DFT results

| Crystal | Space group | Method | Remark | Result |
|---|---|---|---|---|
| MoNb$_{2}$ZrB$_{4}$ | R$\bar{3}$m | PET-OMAD-S (machine-learned potential) | - | Voigt–Reuss–Hill shear modulus 131.8 GPa; Young's modulus E in the Hill approximation 323.2 GPa; elastic tensor component C$_{11}$ 359.4 GPa; elastic tensor component C$_{12}$ 101.9 GPa; elastic tensor component C$_{13}$ 131.9 GPa; elastic tensor component C$_{33}$ 319.4 GPa |
| InPt$_{7}$ | Fm$\bar{3}$m | PET-OMat-S (machine-learned potential) | - | Voigt–Reuss–Hill shear modulus 43.64 GPa; Young's modulus E in the Hill approximation 122.5 GPa; elastic tensor component C$_{11}$ 243.9 GPa; elastic tensor component C$_{12}$ 194.0 GPa; elastic tensor component C$_{44}$ 63.45 GPa; Poisson's ratio from the Hill-averaged bulk and shear moduli 0.403 |
| Cu2RhCo4Ni | P4/mmm | MACE-MPA-0 (machine-learned potential) | - | Voigt–Reuss–Hill shear modulus 92.00 GPa; Young's modulus E in the Hill approximation 236.5 GPa; elastic tensor component C$_{11}$ 251.8 GPa; elastic tensor component C$_{12}$ 140.2 GPa; elastic tensor component C$_{13}$ 146.9 GPa; elastic tensor component C$_{33}$ 282.8 GPa |
| Pt3CuAl3 | R3m | SevenNet-0 (machine-learned potential) | - | Voigt–Reuss–Hill shear modulus 37.52 GPa; Young's modulus E in the Hill approximation 105.0 GPa; elastic tensor component C$_{11}$ 231.7 GPa; elastic tensor component C$_{12}$ 154.3 GPa; elastic tensor component C$_{13}$ 134.4 GPa; elastic tensor component C$_{33}$ 263.1 GPa |
| InCu$_{3}$SrTe$_{4}$ | Ama2 | SevenNet-l3i5 (machine-learned potential) | - | Voigt–Reuss–Hill shear modulus 12.98 GPa; Young's modulus E in the Hill approximation 34.87 GPa; Poisson's ratio from the Hill-averaged bulk and shear moduli 0.344; v$_{L}$ (polycrystal) 3.036 km s⁻¹; transverse sound velocity v$_{t}$ of the polycrystalline aggregate 1.482 km s⁻¹; θ$_{D}$ from elastic constants 162.8 K |
| CdCu$_{2}$SiS$_{4}$ | Ama2 | PET-OMat-S (machine-learned potential) | - | Voigt–Reuss–Hill shear modulus 14.56 GPa; Young's modulus E in the Hill approximation 39.94 GPa; max. Γ phonon freq. (computed cell) 487.7 cm^-1; total-energy difference E − E(ordered I$\bar{4}$2m) 140.9 meV/atom; Poisson's ratio from the Hill-averaged bulk and shear moduli 0.372; v$_{L}$ (polycrystal) 4.223 km s⁻¹ |
| SnFe$_{2}$Zr | Fm$\bar{3}$m | PBEsol | - | Voigt–Reuss–Hill shear modulus 107.3 GPa; Young's modulus E in the Hill approximation 271.0 GPa; elastic tensor component C$_{11}$ 333.1 GPa; elastic tensor component C$_{12}$ 119.1 GPa; elastic tensor component C$_{44}$ 107.5 GPa; Poisson's ratio from the Hill-averaged bulk and shear moduli 0.263 |
| HfZnCu$_{2}$S$_{4}$ | I$\bar{4}$ | PET-OMat-S (machine-learned potential) | - | Voigt–Reuss–Hill shear modulus 21.30 GPa; Young's modulus E in the Hill approximation 58.33 GPa; elastic tensor component C$_{11}$ 91.90 GPa; elastic tensor component C$_{12}$ 63.67 GPa; elastic tensor component C$_{13}$ 65.99 GPa; elastic tensor component C$_{33}$ 95.16 GPa |
| NbSi$_{7}$C$_{3}$Ge$_{5}$ | R3m | PET-MAD-S 1.6 (machine-learned potential) | - | Voigt–Reuss–Hill shear modulus 50.98 GPa; Young's modulus E in the Hill approximation 132.0 GPa; elastic tensor component C$_{11}$ 171.2 GPa; elastic tensor component C$_{12}$ 63.91 GPa; elastic tensor component C$_{13}$ 67.59 GPa; elastic tensor component C$_{33}$ 235.2 GPa |
| PtFe$_{7}$ | Cmmm | EAM (force field) | - | Voigt–Reuss–Hill shear modulus 82.00 GPa; Young's modulus E in the Hill approximation 214.7 GPa; Poisson's ratio from the Hill-averaged bulk and shear moduli 0.309; v$_{L}$ (polycrystal) 5.372 km s⁻¹; transverse sound velocity v$_{t}$ of the polycrystalline aggregate 2.823 km s⁻¹; θ$_{D}$ from elastic constants 412.6 K |
| Hf$_{2}$In$_{4}$SiO$_{12}$ | P1 | PET-MAD-S 1.6 (machine-learned potential) | - | Voigt–Reuss–Hill shear modulus 73.96 GPa; Young's modulus E in the Hill approximation 196.3 GPa; Poisson's ratio from the Hill-averaged bulk and shear moduli 0.327; v$_{L}$ (polycrystal) 6.099 km s⁻¹; transverse sound velocity v$_{t}$ of the polycrystalline aggregate 3.090 km s⁻¹; θ$_{D}$ from elastic constants 454.3 K |
| Mn2Ga3 | P-3m1 | PET-OMat-S (machine-learned potential) | - | Voigt–Reuss–Hill shear modulus 49.50 GPa; Young's modulus E in the Hill approximation 125.1 GPa; elastic tensor component C$_{11}$ 156.8 GPa; elastic tensor component C$_{12}$ 68.21 GPa; elastic tensor component C$_{13}$ 32.83 GPa; elastic tensor component C$_{33}$ 214.1 GPa |
| MoO2 | Pa-3 | MACE-MPA-0 (machine-learned potential) | - | Voigt–Reuss–Hill shear modulus 88.64 GPa; Young's modulus E in the Hill approximation 237.5 GPa; elastic tensor component C$_{11}$ 353.5 GPa; elastic tensor component C$_{12}$ 193.6 GPa; elastic tensor component C$_{44}$ 94.95 GPa; Poisson's ratio from the Hill-averaged bulk and shear moduli 0.340 |
| CrCa$_{6}$SO$_{7}$ | F$\bar{4}$3m | CHGNet 0.3.0 (machine-learned potential) | - | Voigt–Reuss–Hill shear modulus 38.73 GPa; Young's modulus E in the Hill approximation 99.41 GPa; elastic tensor component C$_{11}$ 144.5 GPa; elastic tensor component C$_{12}$ 42.47 GPa; elastic tensor component C$_{44}$ 32.16 GPa; Poisson's ratio from the Hill-averaged bulk and shear moduli 0.283 |
| Cu$_{4}$Ni$_{3}$Co | P4mm | MACE-MPA-0 (machine-learned potential) | - | Voigt–Reuss–Hill shear modulus 70.16 GPa; Young's modulus E in the Hill approximation 183.6 GPa; elastic tensor component C$_{11}$ 210.8 GPa; elastic tensor component C$_{12}$ 139.7 GPa; elastic tensor component C$_{13}$ 129.4 GPa; elastic tensor component C$_{33}$ 217.7 GPa |
| Al$_{3}$Ni$_{2}$Cr | P4/mmm | PET-OMat-S (machine-learned potential) | not the ground state | Voigt–Reuss–Hill shear modulus 72.44 GPa; Young's modulus E in the Hill approximation 186.3 GPa; elastic tensor component C$_{11}$ 207.1 GPa; elastic tensor component C$_{12}$ 101.2 GPa; elastic tensor component C$_{13}$ 127.7 GPa; elastic tensor component C$_{33}$ 179.5 GPa |